Computed values

crystal  space group  system  functional  remark  result
wurtzite aluminum nitride  P6$_{3}$mc, #186  mercury dopant on an aluminum site, charge +1, spin 1, about Cs symmetry, nucleus: N with 3 Al at 1.89 to 1.92 Å and 1 Hg at 2.26 Å, with the most spin, mean of 2 alike  r²SCAN on HSE06 geometries  in a test radical the isotropic part was over 25% off the all-electron value  isotropic ¹⁴N hfcc 15.1 MHz; ¹⁴N dipolar HFCC A$_{dip}$ (A∥ = A$_{iso}$ + 2A_dip) 12.3 MHz
hexagonal gallium nitride  -  complex formed by fluorine at an interstitial site and a scandium dopant on a gallium site, charge 0, spin 1/2, about Cs symmetry, nucleus: N with 4 Ga at 1.93 to 1.96 Å, 2.77 Å from the atom with the most spin  DD-PBE0 on HSE06 geometries  this charge is never the stable one  isotropic ¹⁴N hfcc 12.8 MHz; ¹⁴N dipolar HFCC A$_{dip}$ (A∥ = A$_{iso}$ + 2A_dip) 4.16 MHz; ¹⁴N nuclear quadrupole coupling constant 0.22 MHz; site spin magnetisation (Voronoi-cell integration) 0.076 electrons
h-BN  P63/mmc  B on N's site next to N on B's site, at the measured lattice, charge +1, spin 1/2, about Cs symmetry, nucleus: N with 3 B at 1.41 to 1.46 Å, 2.92 Å from the atom with the most spin  HSE06  -  isotropic ¹⁴N hfcc 2.48 MHz; ¹⁴N dipolar HFCC A$_{dip}$ (A∥ = A$_{iso}$ + 2A_dip) 3.21 MHz; ¹⁴N nuclear quadrupole coupling constant -1.01 MHz; asymmetry parameter of the electric-field-gradient (EFG) tensor 0.02; site spin magnetisation (Voronoi-cell integration) 0.061 electrons; atomic s spin population ρ$_{s}$ (PAW sphere) 0.002 electrons